First-principles data

At the SCAN+rVV10 level, GaAlTeSSe (P1) shows a conduction-band effective mass of 0.32 m0.
According to r2SCAN, Li2Mg2TlGaO6 (C2) has a computed band-gap energy of 2.25 eV.
At the HSE06+D3(BJ) level, Mo3S5Se (P3m1) shows a computed band-gap energy of 1.08 eV.
At the MACE-MPA-0 (machine-learned potential) level, Mg2PtO4 (Pbam) shows a bulk modulus B of 135 GPa.